First-principles data

[rev-vdW-DF2] cyclo[CH2CH2CH2CH2CHCH]* → cyclo[CH2CH2CH2CHCHCH]* + H* on Ir(100): transition-state C–H bond length for the bond being broken = 1.51 angstrom, ν_imag of the transition state (magnitude, slab frozen) = 733 cm^-1, q_Bader(ads) at the TS = -0.04 e, zero-point energy correction to the forward activation energy = -0.11 eV
[rev-vdW-DF2] dissociation of adsorbed N(CH3)2 into adsorbed CH3NCH2 and H on the C-covered, Si-terminated Mo3Si(110) surface (8.9 C nm⁻²), surface cell area 1.35 nm² (remark: the barrier may be too high, as the path starts above the reactants' lowest state; the surface itself rearranges; the layer rearranges into a higher form than its reference, and a lower one may exist; may include a further rebuilding of the surface): transition-state C–H bond length for the bond being broken = 1.66 angstrom, ν_imag of the transition state (magnitude, slab frozen) = 787 cm^-1, q_Bader(ads) at the TS = -0.93 e, zero-point energy correction to the forward activation energy = -0.16 eV
[rev-vdW-DF2] reaction Co(Me-amd)2* → Co(CH3NC(CH3)NCH2)(Me-amd)* + H* on Co/Si-terminated CoSi(100) precovered with 10.2 H per nm², 1.56 nm² cell, Me-amd: N,N'-dimethylacetamidinate (remark: the barrier may be far too high, as the path may not begin at the reactant's lowest pose): transition-state C–H bond length for the bond being broken = 1.59 angstrom, ν_imag of the transition state (magnitude, slab frozen) = 814 cm^-1, q_Bader(ads) at the TS = -0.84 e, zero-point energy correction to the forward activation energy = -0.18 eV
[rev-vdW-DF2] cyclo[CH(O)CHCHCHCH]* → cyclo[CCHCH(O)CHCH]* + H* on Rh(100): transition-state C–H bond length for the bond being broken = 1.70 angstrom, ν_imag of the transition state (magnitude, slab frozen) = 793 cm^-1, q_Bader(ads) at the TS = -0.72 e, zero-point energy correction to the forward activation energy = -0.20 eV
[rev-vdW-DF2] (CH3)2NNH2(ads) → CH3N(CH2)NH2(ads) + H(ads) on Ru(0001) with 1.3 nm⁻² of preadsorbed 1,5-cyclooctadiene, 1.59 nm² cell, cod: 1,5-cyclooctadiene: transition-state C–H bond length for the bond being broken = 1.45 angstrom, ν_imag of the transition state (magnitude, slab frozen) = 954 cm^-1, q_Bader(ads) at the TS = -0.05 e, zero-point energy correction to the forward activation energy = -0.16 eV
[rev-vdW-DF2] CH2* → CH* + H* over the clean Al-terminated D023-ZrAl3(110) surface: transition-state C–H bond length for the bond being broken = 1.75 angstrom, ν_imag of the transition state (magnitude, slab frozen) = 952 cm^-1, q_Bader(ads) at the TS = -2.09 e, zero-point energy correction to the forward activation energy = -0.17 eV
[rev-vdW-DF2] H abstraction step Mo((CH3)3CN)2Cl2* → Mo(CH3C(CH2)(CH3)N)((CH3)3CN)Cl2* + H* on molybdenum(110) at an Cl precoverage of 6.8 nm⁻², surface cell area 1.75 nm²: transition-state C–H bond length for the bond being broken = 1.66 angstrom, ν_imag of the transition state (magnitude, slab frozen) = 622 cm^-1, q_Bader(ads) at the TS = -1.69 e, zero-point energy correction to the forward activation energy = -0.15 eV
[rev-vdW-DF2] CH3CH2CHC* → CH3CHCHC* + H* step on a θ-CuAl2(101) slab with mixed Al/Cu termination: transition-state C–H bond length for the bond being broken = 1.82 angstrom, ν_imag of the transition state (magnitude, slab frozen) = 558 cm^-1, q_Bader(ads) at the TS = -1.94 e, zero-point energy correction to the forward activation energy = -0.20 eV